Simulation summary

Q: What does optB86b-vdW on r2SCAN geometries give for Cr solute in Ni3Si (space group Pm-3m) (chemical potentials bounded by the elemental phases or spontaneous vacancy formation, competing compounds not considered) (remark: not checked against measurements)?
A: The equilibrium Ea for interstitial diffusion from the ground-state site, Ni-rich is 4.39 eV and the equilibrium Ea for interstitial diffusion from the ground-state site, Si-rich is 4.37 eV.

Q: What does r2SCAN+rVV10 give for the removal of one surface atom as SiF2(g) on Si(111)-F surface with 5.2 nm⁻² of additional adsorbed F on top of one F per top Si atom (lateral cell area of 1.15 nm²) (remark: not checked against measurements; a rebuilt layer, which a real surface needn't reach; an upper bound)?
A: The removal energy at the easiest site found, with any ligands taken from the surface is 2.37 eV.

Task: estimate the PBEsol ΔSCF on r2SCAN+rVV10 geometries result for a surface O atom (bonded to H and 3 Hf; 1.6 Å below the adsorbate-free surface's top heavy atom) beside the adsorbed product of the step O-H* + Ta(NMe2)5 → O-Ta(NMe2)4* + HNMe2 on amorphous HfO2 with 6.7 OH per nm² (coverage 0.84 per nm²) (remark: its lab check passed, but had no case like this; one small patch, and a learned potential made the glass; the product may have lower forms).
Answer: EB(O 1s) (adsorbate-free surface E_vac = 0, calibrated to one experimental line) 536.89 eV and O 1s binding energy shift relative to the substrate peak 2.38 eV

Task: estimate the PBEsol + Kubo-Greenwood result for randomly placed Br atoms on Rh sites in Rh (space group Fm-3m) (5.8 per 100 lattice sites, atoms at rest, averaged over directions).
Answer: residual (zero-temperature) resistivity 23.0 μΩ cm and ρ_res/c (c = defect concentration) 4.0 μΩ cm per % of sites

Task: estimate the DD-PBE0 on HSE06 geometries result for F_O in zircon-type ZrSiO4 (charge 0, spin 1/2, about Cs symmetry, nucleus: Zr with 7 O at 2.12 to 2.34 Å, with the most spin) (remark: hardly checked against measurements for such a metal; this charge is never the stable one; the orbital term is left out, and may be large; the isotropic part lacks core polarization).
Answer: anisotropic component (A∥ − A_iso)/2 of the ⁹¹Zr hyperfine tensor 23.1 MHz

In experiments on Co (Fm-3m), the mean surface energy is 1.95 J/m² (solid at melting point).
Task: estimate the PBEsol result for the (335) surface of Co (space group Fm-3m) (unreconstructed, vicinal to (111)) (remark: not checked against measurements).
Answer: surface energy 2.81 J m⁻²

Task: estimate the RPBE//rev-vdW-DF2 result for Si3H8* → SiH3SiH2SiH2* + H* on Ru/Si-terminated CsCl-type RuSi(110) with 7.2 Cl/nm² preadsorbed (simulation cell of 0.97 nm² in the surface plane) (remark: the surface itself rearranges; the layer rearranges into a higher form than its reference, and a lower one may exist; the barrier may be too high, as the path starts above the reactants' lowest state; the saddle has no imaginary mode on a rigid slab; the saddle is mainly another motion than the bond's breaking; the top lies below the separated reactants or products).
Answer: reverse barrier referenced to the products adsorbed separately -0.04 eV

Task: estimate the rev-vdW-DF2 result for the band of the O-H stretch of weakly hydrogen-bonded OH bonded to Si (the lower in wavenumber of 2 such; 2 modes per cell) at the reacting site before the step O-H* + Mo(NMe2)4 → O-Mo(NMe2)3* + HNMe2 on α-cristobalite SiO2(101) surface with 4.9 single silanol groups per nm² (lateral cell size 1.6 nm²) (remark: not checked against measurements).
Answer: per-cell infrared absorption intensity for light polarized normal to the surface 33 km/mol